Relaxed structures from a DFT study of these cases:
- N on O's site with added H near the interface of amorphous Al2O3 on amorphous InGaZnO4
- N on O's site near the interface of amorphous Al2O3 on amorphous InGaZnO4

They can include metastable forms and reference structures, such as a clean host or a free molecule. Learned potentials proposed many of the starting structures, and made any amorphous part.

A periodic cell (Al52Ga20HIn20NO157Zn20, charge +6), relaxed in r2SCAN:
271
Lattice="11 0 0 0 11 0 0 0 25.6374" pbc="T T T"
Ga 8.31 3.702 0.3
O 7.547 9.459 0.28
O 0.28 9.895 0.292
In 2.582 3.864 0.469
Zn 6.915 0.245 0.585
Zn 3.546 0.49 0.638
O 5.665 7.174 0.677
Ga 5.793 5.3 1.002
In 9.402 9.064 1.035
In 3.545 7.43 1.095
O 5.905 3.211 1.153
O 8.971 5.245 1.194
In 10.927 6.112 1.161
O 1.389 7.67 1.195
O 3.904 5.25 1.453
O 9.1 2.57 1.581
Zn 10.992 2.897 1.649
O 3.328 9.798 1.615
O 3.127 2.144 1.69
O 0.474 0.98 1.79
Zn 1.456 9.589 1.863
O 5.835 0.275 2.334
O 0.921 4.463 2.282
Ga 5.713 2.101 2.527
O 9.656 7.53 2.543
O 8.86 10.503 2.562
O 6.378 5.506 2.859
Zn 8.45 5.844 2.997
Ga 10.402 0.316 3.089
O 4.208 7.608 3.132
Zn 4.521 4.782 3.341
Zn 8.716 2.916 3.384
In 4.369 9.786 3.383
Ga 2.808 2.015 3.47
O 0.458 9.756 3.564
O 4.551 2.81 3.837
O 7.088 2.09 3.851
O 1.011 6.761 3.905
Ga 1.331 4.918 4.029
Ga 10.695 8.032 3.978
In 7.345 10.873 4.008
O 3.085 0.362 4.31
In 6.019 7.168 4.264
O 6.117 9.237 4.3
O 9.385 4.418 4.361
Zn 2.808 7.217 4.388
O 9.999 1.438 4.498
O 1.647 2.951 4.536
O 3.151 5.241 4.62
O 7.992 6.845 4.943
Zn 1.61 10.175 5.112
Ga 5.804 2.554 5.314
Zn 10.745 3.192 5.32
O 3.049 8.893 5.322
O 5.98 0.712 5.649
O 6.339 4.247 5.624
O 10.565 8.237 5.793
O 8.355 10.235 5.821
Zn 4.016 0.449 6.024
O 0.791 4.86 5.973
In 8.29 5.016 6.04
O 5.297 6.928 6.229
In 2.701 3.938 6.342
In 9.803 0.627 6.499
O 4.233 2.429 6.533
In 8.597 8.202 6.55
Zn 0.317 6.592 6.685
O 0.716 10.787 6.705
O 9.866 2.75 7.048
In 3.847 8.069 7.095
Zn 5.571 5.239 7.171
In 6.648 10.703 7.343
O 9.444 6.326 7.371
O 4.457 10.246 7.494
O 1.669 7.713 7.697
O 3.71 5.224 7.792
Ga 0.795 9.383 7.877
O 2.196 2.724 8.034
O 7.327 4.662 8
O 7.146 8.779 7.986
O 8.384 0.678 8.122
Ga 4.022 2.173 8.418
O 5.917 1.795 8.64
In 7.884 2.718 8.624
In 0.211 3.143 8.695
O 10.099 9.299 8.68
Zn 8.767 5.597 9.033
O 4.219 8.163 9.218
O 1.988 9.768 9.334
Ga 3.966 10.071 9.338
Ga 3.003 5.005 9.444
O 10.948 1.272 9.566
O 1.221 4.697 9.65
O 3.606 0.888 9.716
O 9.389 3.86 9.712
Zn 2.046 7.759 9.738
In 6.34 8.135 9.798
In 9.357 0.083 9.95
Zn 1.645 0.598 9.964
O 5.714 5.894 9.957
O 3.991 3.454 10.085
O 8.32 7.192 10.157
Ga 9.88 8.204 10.165
H 4.94 3.735 10.276
O 5.675 10.109 10.343
Zn 6.188 1.001 10.428
O 8.021 1.582 10.625
O 0.321 7.227 10.566
O 6.357 4.08 10.849
N 6.462 5.309 10.79
O 2.962 6.29 10.832
O 9.66 9.594 11.397
In 0.625 5.434 11.526
Ga 3.586 2.231 11.582
O 1.967 1.492 11.664
In 9.143 2.941 11.756
Ga 4.019 7.421 11.891
O 3.33 9.2 11.908
Zn 7.929 6.501 11.989
O 5.859 7.777 12.042
O 5.102 1.222 12.093
O 0.045 3.601 12.287
Zn 5.004 10.229 12.304
O 8.693 4.888 12.54
O 9.953 1.226 12.947
O 4.203 3.446 12.926
Ga 0.821 1.346 13.069
O 8.311 7.931 13.247
Ga 9.787 9.104 13.203
Ga 2.115 9.238 13.305
O 0.513 8.257 13.418
O 3.462 6.896 13.52
Ga 5.589 2.322 13.552
O 7.303 2.829 13.576
O 0.791 5.576 13.638
Zn 3.646 5.005 13.756
Ga 6.604 8.348 13.787
O 6.134 10.14 13.91
O 1.483 10.836 13.932
Al 0.186 3.983 14.134
Al 8.108 4.297 14.076
O 1.187 2.568 14.332
Al 0.631 6.976 14.691
O 9.594 9.984 14.765
O 9.547 3.646 14.855
O 3.099 9.155 14.921
In 9.381 1.07 14.973
O 7.44 5.643 14.977
O 5.234 1.56 15.213
O 5.718 7.619 15.267
Al 3.675 7.492 15.381
Al 6.09 10.993 15.506
O 4.157 5.688 15.559
O 1.994 6.778 15.741
O 10.193 7.202 15.656
Al 2.057 10.435 15.691
O 3.098 3.489 15.844
Al 5.865 5.769 15.927
O 7.706 0.427 16.092
Al 1.482 2.524 16.116
O 0.683 4.29 16.07
Al 8.586 6.55 16.174
O 2.371 1.028 16.29
Al 2.413 5.089 16.252
Al 9.92 8.96 16.25
Al 4.598 2.783 16.436
O 8.204 8.325 16.354
O 0.609 9.606 16.354
O 10.655 1.871 16.497
O 5.871 4.067 16.632
Al 9.895 3.563 16.73
O 5.52 9.818 16.703
Al 6.552 8.327 16.934
O 8.923 5.085 17.127
O 8.166 2.733 17.241
O 6.761 6.457 17.333
O 3.978 7.698 17.316
Al 7.347 4.211 17.627
O 2.801 10.158 17.616
Al 7.874 1.091 17.763
O 4.36 1.964 17.934
Al 4.271 9.34 17.887
O 2.531 5.237 17.974
O 1.592 2.602 18.06
Al 1.076 9.575 18.075
Al 2.687 1.068 18.16
Al 2.792 6.908 18.43
O 10.19 9.071 18.399
O 10.345 3.493 18.529
O 6.484 0.495 18.649
Al 10.914 1.759 18.645
O 1.41 7.954 18.607
O 9.354 0.728 18.657
Al 1.169 4.295 18.749
O 6.728 8.538 18.701
O 0.936 0.197 18.799
O 0.111 5.733 18.86
Al 7.218 6.813 19.148
Al 9.462 5.045 19.247
O 7.492 4.734 19.301
O 8.958 6.848 19.275
Al 10.729 7.418 19.264
Al 5.154 1.513 19.498
Al 9.491 10.243 19.61
O 4.568 9.347 19.664
Al 6.394 9.972 19.844
O 3.389 0.879 19.869
O 3.491 6.741 20.024
O 5.981 6.392 20.344
O 0.467 1.897 20.427
O 1.869 4.243 20.42
O 6.03 2.806 20.452
O 8.027 10.154 20.509
Al 0.989 0.179 20.706
Al 6.175 4.623 20.798
Al 4.871 7.757 20.803
O 2.091 9.756 20.845
O 5.606 0.36 20.907
O 9.79 4.727 20.956
O 0.129 7.463 20.995
O 10.479 10.306 21.03
Al 3.771 10.47 20.963
Al 2.964 5.468 21.126
Al 1.282 2.964 21.518
O 6.23 8.782 21.48
O 4.406 4.568 21.656
Al 6.636 1.669 21.828
Al 0.074 5.784 21.841
Al 1.684 8.17 21.787
O 3.626 8.256 22.046
O 1.832 6.282 22.21
Al 7.629 9.614 22.151
O 8.303 2.341 22.262
O 7.222 4.854 22.297
Al 8.909 4.185 22.409
O 0.989 0.475 22.515
O 2.693 2.449 22.53
O 0.407 3.943 22.665
O 3.872 10.934 22.758
Al 4.155 3.354 22.919
Al 10.627 10.222 22.851
O 7.026 0.098 23.033
O 9.093 9.071 23.004
O 5.627 2.391 23.13
O 9.804 5.922 23.125
Al 2.463 0.833 23.303
O 0.79 8.86 23.293
O 5.05 6.446 23.635
Al 6.61 5.768 23.686
Al 4.143 7.903 23.669
Al 5.361 10.822 23.719
Al 9.292 7.453 23.773
Al 8.723 1.687 23.87
O 10.029 0.514 24.213
O 7.595 7.169 24.226
O 9.333 3.518 24.255
O 5.348 9.13 24.278
Al 0.111 3.919 24.361
O 4.088 3.483 24.699
O 2.825 7.999 24.815
O 2.14 0.502 24.965
Al 5.731 2.625 24.997
Al 1.047 8.378 25.025
O 6.738 4.615 25.083
O 5.191 0.803 25.223
O 7.509 1.932 25.171
Al 6.54 8.211 25.212
O 1.024 5.117 25.271
O 10.283 7.638 25.25
O 0.635 2.572 25.392
Al 0.449 0.725 25.517

A periodic cell (Al52Ga20HIn20NO157Zn20, charge +4), relaxed in r2SCAN:
271
Lattice="11 0 0 0 11 0 0 0 25.6374" pbc="T T T"
Ga 8.323 3.691 0.309
O 7.56 9.445 0.253
O 0.295 9.876 0.271
In 2.579 3.838 0.491
Zn 6.933 0.225 0.649
Zn 3.57 0.465 0.672
O 5.678 7.147 0.676
Ga 5.787 5.269 1.019
In 9.406 9.053 1.037
In 3.557 7.414 1.099
O 5.896 3.171 1.17
O 8.981 5.233 1.2
In 10.94 6.096 1.183
O 1.399 7.657 1.171
O 3.903 5.224 1.459
O 9.078 2.562 1.604
O 3.319 9.78 1.649
O 3.105 2.116 1.71
Zn 10.972 2.861 1.652
O 0.433 0.944 1.776
Zn 1.442 9.572 1.869
O 0.93 4.412 2.255
O 5.811 0.253 2.353
O 9.64 7.517 2.529
O 8.799 10.507 2.534
Ga 5.707 2.075 2.565
O 6.366 5.469 2.86
Zn 8.442 5.809 3.023
Ga 10.352 0.289 3.085
O 4.195 7.562 3.124
Zn 8.691 2.868 3.422
Zn 4.529 4.745 3.375
Ga 2.794 1.999 3.496
O 0.415 9.733 3.549
In 4.286 9.738 3.471
O 0.988 6.705 3.788
O 7.061 2.045 3.904
O 4.538 2.772 3.867
Ga 1.306 4.87 4.019
Ga 10.69 7.988 3.971
In 7.298 10.84 4.072
In 5.989 7.138 4.283
O 6.071 9.206 4.308
O 3.044 0.357 4.354
O 9.35 4.4 4.365
Zn 2.778 7.144 4.367
O 9.965 1.433 4.477
O 1.604 2.929 4.53
O 3.118 5.189 4.61
O 7.956 6.802 4.934
Zn 1.553 10.158 5.133
O 2.955 8.835 5.249
Zn 10.723 3.172 5.33
Ga 5.781 2.525 5.39
O 6.308 4.238 5.615
O 5.971 0.69 5.777
O 10.546 8.154 5.772
O 8.378 10.192 5.782
O 0.758 4.862 5.945
Zn 3.953 0.529 6.091
In 8.259 4.985 6.073
O 5.117 6.859 6.169
In 2.654 3.955 6.392
In 9.7 0.64 6.502
In 8.581 8.183 6.534
O 4.205 2.474 6.581
O 0.605 10.766 6.682
Zn 0.256 6.541 6.758
O 9.8 2.758 7.023
In 3.73 8.034 7.096
Zn 5.501 5.228 7.18
O 9.393 6.285 7.406
O 4.266 10.158 7.394
In 6.502 10.636 7.544
O 1.586 7.718 7.688
O 7.036 8.616 7.849
O 3.662 5.217 7.864
Ga 0.684 9.386 7.881
O 2.097 2.656 7.975
O 7.231 4.69 8.009
O 8.293 0.687 8.123
Ga 3.961 2.306 8.533
O 9.96 9.268 8.64
O 5.843 1.912 8.693
In 7.777 2.743 8.681
In 0.152 3.132 8.687
Zn 8.636 5.583 9.088
O 4.105 8.188 9.27
O 1.854 9.774 9.315
Ga 3.888 10.079 9.265
O 10.89 1.272 9.6
O 1.141 4.719 9.56
Ga 2.973 5 9.556
O 3.558 0.856 9.653
O 9.329 3.841 9.694
O 5.84 10.23 9.721
Zn 1.872 7.778 9.75
In 6.309 8.131 9.775
In 9.277 0.096 9.944
Zn 1.617 0.618 9.969
O 3.892 3.465 10.134
Ga 9.72 8.183 10.144
O 8.193 7.134 10.213
Zn 6.105 1.016 10.444
O 0.146 7.204 10.527
O 5.325 6.341 10.644
O 7.961 1.589 10.656
H 5.479 4.018 10.689
O 2.69 6.334 10.869
O 6.331 4.345 11.065
O 9.56 9.588 11.367
In 0.604 5.431 11.483
Ga 3.578 2.324 11.601
Ga 4.067 7.529 11.618
O 2.016 1.446 11.674
In 9.163 2.931 11.73
N 5.957 5.57 11.713
O 3.25 9.306 11.778
O 5.804 8.481 12.025
O 5.061 1.155 12.1
Zn 7.785 6.399 12.065
O 0.102 3.543 12.247
O 8.779 4.857 12.549
Zn 4.918 10.234 12.471
O 9.959 1.215 12.93
Ga 0.828 1.365 13.032
O 4.206 3.377 13.03
Ga 9.773 9.069 13.151
Ga 2.115 9.266 13.223
Zn 4.356 5.245 13.267
O 3.692 7.045 13.345
O 8.312 7.88 13.258
O 0.523 8.273 13.369
Ga 5.61 2.266 13.556
O 7.324 2.791 13.602
O 0.652 5.593 13.585
Ga 6.644 8.491 13.75
O 1.458 10.835 13.915
O 6.218 10.272 14.017
Al 0.207 3.971 14.099
Al 8.145 4.259 14.062
O 1.189 2.546 14.335
Al 0.653 6.977 14.623
O 9.599 9.973 14.712
O 3.13 9.179 14.846
O 9.576 3.604 14.858
In 9.425 1.074 14.956
O 7.495 5.605 14.987
Al 3.759 7.488 15.193
O 5.799 7.661 15.239
O 5.307 1.585 15.272
O 4.258 5.666 15.348
Al 6.168 0.047 15.601
O 2.088 6.769 15.573
O 10.249 7.212 15.64
Al 2.064 10.433 15.634
O 3.141 3.447 15.889
Al 5.907 5.781 15.9
O 0.73 4.292 16.036
Al 1.536 2.528 16.103
Al 2.529 5.085 16.089
Al 8.642 6.55 16.141
O 7.805 0.429 16.158
Al 9.951 8.964 16.177
O 2.383 1.002 16.284
O 0.623 9.617 16.342
O 8.263 8.319 16.372
O 10.687 1.863 16.52
Al 4.647 2.803 16.451
Al 9.947 3.567 16.714
O 5.887 4.105 16.678
O 5.574 9.832 16.746
Al 6.596 8.326 16.918
O 8.987 5.105 17.131
O 8.201 2.766 17.265
O 6.804 6.455 17.324
O 4.032 7.676 17.253
Al 7.388 4.254 17.617
O 2.833 10.143 17.613
Al 7.947 1.127 17.8
O 2.57 5.255 17.847
O 4.404 1.945 17.934
Al 4.293 9.311 17.858
Al 2.726 1.052 18.14
O 1.639 2.592 18.058
Al 1.105 9.577 18.059
Al 2.838 6.899 18.357
O 10.248 9.081 18.444
O 10.407 3.507 18.514
Al 10.973 1.768 18.634
O 1.459 7.949 18.569
O 6.547 0.514 18.664
O 9.407 0.757 18.709
Al 1.239 4.311 18.671
O 6.777 8.528 18.7
O 0.98 0.193 18.806
O 0.175 5.742 18.869
Al 7.268 6.808 19.14
Al 9.523 5.047 19.229
O 7.532 4.744 19.303
O 9.009 6.843 19.28
Al 10.777 7.429 19.252
Al 5.191 1.511 19.492
O 4.604 9.339 19.646
Al 9.537 10.251 19.625
Al 6.435 9.969 19.824
O 3.422 0.877 19.866
O 3.532 6.727 19.965
O 6.021 6.392 20.34
O 0.51 1.893 20.434
O 1.93 4.238 20.366
O 6.06 2.804 20.459
O 8.062 10.147 20.511
Al 1.028 0.177 20.712
Al 6.213 4.623 20.789
Al 4.901 7.755 20.768
O 5.633 0.352 20.901
O 9.823 4.715 20.947
O 2.133 9.749 20.853
Al 3.812 10.474 20.95
O 0.164 7.469 20.988
O 10.515 10.311 21.049
Al 3.003 5.469 21.084
Al 1.333 2.982 21.488
O 6.252 8.778 21.473
O 4.437 4.57 21.651
Al 6.652 1.662 21.835
Al 0.102 5.784 21.823
Al 1.716 8.162 21.778
O 3.658 8.209 22.032
Al 7.652 9.607 22.147
O 1.866 6.265 22.177
O 8.322 2.329 22.264
O 7.251 4.844 22.3
Al 8.938 4.176 22.4
O 1.03 0.453 22.529
O 2.728 2.444 22.517
O 0.452 3.941 22.654
O 3.905 10.92 22.758
Al 4.18 3.362 22.925
Al 10.659 10.212 22.858
O 7.042 0.086 23.032
O 9.113 9.057 23.003
O 5.648 2.39 23.139
O 9.832 5.918 23.108
Al 2.501 0.832 23.309
O 0.815 8.836 23.29
Al 6.631 5.738 23.699
O 5.068 6.407 23.653
Al 4.164 7.866 23.661
Al 5.385 10.792 23.733
Al 9.309 7.44 23.772
Al 8.739 1.678 23.875
O 10.048 0.505 24.206
O 9.354 3.512 24.248
O 7.614 7.142 24.228
O 5.367 9.095 24.269
Al 0.136 3.909 24.351
O 4.093 3.458 24.709
O 2.848 7.978 24.807
O 2.172 0.503 24.975
Al 5.741 2.595 25.015
Al 1.063 8.353 25.024
O 6.746 4.586 25.099
O 5.21 0.774 25.232
O 7.526 1.916 25.176
O 10.292 7.622 25.249
Al 6.555 8.184 25.214
O 1.033 5.109 25.269
O 0.642 2.558 25.388
Al 0.469 0.708 25.515

A periodic cell (Al52Ga20HIn20NO157Zn20, charge +5, net moment 1 μB), relaxed in r2SCAN:
271
Lattice="11 0 0 0 11 0 0 0 25.6374" pbc="T T T"
Ga 8.31 3.711 0.303
O 7.549 9.467 0.27
O 0.281 9.898 0.285
In 2.581 3.875 0.484
Zn 6.913 0.249 0.613
Zn 3.547 0.499 0.66
O 5.661 7.174 0.659
Ga 5.789 5.302 1.006
In 9.401 9.072 1.035
In 3.551 7.443 1.101
O 5.9 3.214 1.156
O 8.974 5.256 1.186
In 10.932 6.12 1.174
O 1.393 7.679 1.182
O 3.904 5.258 1.46
O 9.097 2.581 1.581
O 3.326 9.809 1.64
O 3.108 2.152 1.698
Zn 10.991 2.898 1.65
O 0.457 0.978 1.779
Zn 1.451 9.595 1.865
O 5.831 0.291 2.345
O 0.927 4.462 2.275
Ga 5.726 2.116 2.545
O 9.653 7.539 2.531
O 8.84 10.515 2.553
O 6.384 5.519 2.847
Zn 8.449 5.848 2.998
Ga 10.388 0.318 3.085
O 4.218 7.609 3.129
Zn 8.734 2.914 3.396
Zn 4.544 4.797 3.369
In 4.345 9.791 3.429
Ga 2.813 2.034 3.484
O 0.447 9.764 3.558
O 4.553 2.821 3.843
O 1.007 6.769 3.846
O 7.095 2.111 3.865
Ga 1.335 4.929 4.027
Ga 10.687 8.033 3.976
In 7.333 10.889 4.03
O 3.077 0.39 4.34
In 6.021 7.176 4.278
O 6.114 9.246 4.297
O 9.386 4.438 4.353
Zn 2.799 7.216 4.37
O 9.998 1.458 4.477
O 1.647 2.974 4.535
O 3.151 5.255 4.619
O 7.996 6.866 4.934
Zn 1.597 10.19 5.118
Ga 5.804 2.592 5.337
Zn 10.762 3.213 5.325
O 3.035 8.899 5.279
O 6.306 4.31 5.58
O 5.97 0.742 5.658
O 10.548 8.238 5.779
O 8.355 10.265 5.824
O 0.793 4.902 5.952
In 8.283 5.031 6.032
Zn 3.998 0.52 6.066
O 5.292 6.949 6.236
In 2.69 3.967 6.371
In 9.794 0.664 6.496
O 4.259 2.486 6.573
In 8.583 8.232 6.56
Zn 0.29 6.606 6.708
O 0.695 10.792 6.701
O 9.916 2.76 7.029
In 3.825 8.085 7.074
Zn 5.564 5.261 7.202
O 9.42 6.35 7.38
In 6.625 10.767 7.389
O 4.423 10.241 7.471
O 1.654 7.739 7.671
O 3.697 5.242 7.8
O 7.338 4.639 7.945
Ga 0.783 9.404 7.89
O 2.153 2.659 7.966
O 7.126 8.822 7.979
O 8.405 0.722 8.128
Ga 4.005 2.221 8.473
O 5.919 1.705 8.627
In 7.824 2.738 8.713
In 0.222 3.145 8.699
O 10.08 9.301 8.673
Zn 8.716 5.597 9.04
O 4.155 8.167 9.201
O 1.952 9.777 9.347
Ga 3.942 10.072 9.321
Ga 3.097 4.97 9.503
O 1.276 4.69 9.628
O 3.592 0.87 9.7
O 10.941 1.312 9.663
O 9.394 3.865 9.702
Zn 2.057 7.742 9.711
In 6.306 8.095 9.76
In 9.363 0.075 9.941
O 5.686 5.957 9.892
Zn 1.644 0.609 9.997
O 4.016 3.421 10.047
O 8.316 7.201 10.147
Ga 9.875 8.19 10.157
H 5.459 3.771 10.329
O 5.655 10.08 10.324
Zn 6.189 0.964 10.45
O 0.33 7.224 10.543
O 6.417 3.98 10.625
O 8.024 1.546 10.659
N 6.436 5.352 10.79
O 2.942 6.277 10.872
O 9.667 9.581 11.392
Ga 3.617 2.289 11.523
In 0.694 5.436 11.5
O 2.025 1.479 11.697
In 9.185 2.934 11.725
Zn 7.842 6.426 11.944
Ga 4.023 7.415 11.888
O 3.318 9.193 11.911
O 5.842 7.809 12.047
O 5.095 1.214 12.09
O 0.075 3.613 12.271
Zn 4.996 10.218 12.291
O 8.675 4.843 12.533
O 9.978 1.242 12.949
O 4.212 3.448 12.94
Ga 0.85 1.347 13.066
O 8.302 7.869 13.224
Ga 9.769 9.054 13.178
Ga 2.11 9.237 13.303
O 0.515 8.244 13.417
Ga 5.579 2.304 13.548
O 3.471 6.909 13.532
O 7.301 2.779 13.635
O 0.824 5.566 13.634
Zn 3.673 5.024 13.724
Ga 6.604 8.333 13.768
O 6.137 10.127 13.909
O 1.465 10.825 13.946
Al 0.191 3.98 14.111
Al 8.101 4.264 14.07
O 1.185 2.568 14.341
Al 0.645 6.961 14.681
O 9.575 9.962 14.729
O 9.559 3.657 14.854
O 3.086 9.149 14.932
In 9.377 1.061 14.951
O 7.437 5.611 14.984
O 5.225 1.539 15.22
O 5.726 7.607 15.268
Al 3.675 7.485 15.376
Al 6.094 10.98 15.499
O 4.155 5.677 15.556
O 10.194 7.187 15.633
Al 2.039 10.427 15.693
O 1.994 6.772 15.751
O 3.097 3.471 15.866
Al 5.862 5.754 15.927
O 7.713 0.409 16.093
Al 1.479 2.519 16.119
O 0.686 4.284 16.087
Al 2.42 5.077 16.249
Al 8.591 6.529 16.152
Al 9.912 8.946 16.202
O 2.356 1.015 16.3
Al 4.598 2.764 16.438
O 8.21 8.302 16.357
O 0.584 9.605 16.362
O 10.646 1.862 16.497
O 5.863 4.055 16.646
Al 9.901 3.56 16.723
O 5.522 9.809 16.703
Al 6.55 8.312 16.927
O 8.927 5.083 17.134
O 8.164 2.728 17.238
O 6.753 6.441 17.338
O 3.981 7.69 17.316
Al 7.347 4.207 17.624
O 2.789 10.145 17.624
Al 7.878 1.085 17.758
O 4.355 1.945 17.939
Al 4.267 9.335 17.881
O 2.533 5.231 17.975
O 1.587 2.592 18.07
Al 1.059 9.565 18.083
Al 2.679 1.056 18.164
Al 2.791 6.902 18.424
O 10.195 9.063 18.439
O 10.343 3.488 18.529
Al 10.911 1.755 18.645
O 1.409 7.944 18.609
O 6.489 0.491 18.651
O 9.351 0.727 18.666
Al 1.167 4.291 18.742
O 6.732 8.53 18.697
O 0.93 0.192 18.808
O 0.109 5.729 18.87
Al 7.218 6.806 19.144
Al 9.46 5.037 19.248
O 7.491 4.719 19.303
O 8.955 6.836 19.29
Al 10.723 7.414 19.272
Al 5.151 1.502 19.5
Al 9.492 10.244 19.622
O 4.569 9.341 19.66
Al 6.396 9.965 19.839
O 3.383 0.869 19.877
O 3.491 6.738 20.021
O 5.98 6.384 20.34
O 0.464 1.896 20.435
O 1.868 4.24 20.418
O 6.025 2.797 20.457
O 8.024 10.152 20.514
Al 0.989 0.179 20.713
Al 6.175 4.616 20.794
Al 4.872 7.751 20.799
O 2.084 9.75 20.848
O 5.604 0.351 20.907
O 9.79 4.716 20.961
O 0.125 7.459 21.003
O 10.475 10.317 21.045
Al 3.769 10.457 20.967
Al 2.964 5.465 21.122
Al 1.284 2.964 21.52
O 6.232 8.772 21.477
O 4.405 4.562 21.654
Al 6.631 1.662 21.832
Al 0.075 5.777 21.843
Al 1.681 8.167 21.788
O 3.628 8.263 22.041
O 1.837 6.281 22.209
Al 7.625 9.611 22.154
O 8.297 2.337 22.266
O 7.219 4.851 22.296
Al 8.903 4.182 22.411
O 0.995 0.472 22.523
O 2.694 2.448 22.532
O 0.417 3.949 22.669
O 3.873 10.932 22.762
Al 4.154 3.355 22.925
Al 10.626 10.225 22.86
O 7.021 0.096 23.033
O 9.091 9.071 23.007
O 5.623 2.386 23.135
O 9.803 5.921 23.125
Al 2.467 0.835 23.311
O 0.79 8.858 23.294
O 5.048 6.444 23.615
Al 6.607 5.768 23.685
Al 4.146 7.905 23.665
Al 5.359 10.824 23.729
Al 9.293 7.452 23.775
Al 8.721 1.69 23.876
O 10.027 0.517 24.213
O 7.594 7.169 24.221
O 9.332 3.52 24.251
O 5.353 9.129 24.273
Al 0.111 3.926 24.363
O 4.085 3.485 24.704
O 2.832 8.007 24.813
O 2.146 0.508 24.974
Al 5.729 2.624 25.006
Al 1.05 8.379 25.027
O 6.735 4.617 25.083
O 5.189 0.803 25.231
O 7.506 1.933 25.175
O 10.282 7.641 25.25
Al 6.544 8.216 25.209
O 1.022 5.125 25.272
O 0.633 2.576 25.389
Al 0.451 0.73 25.519
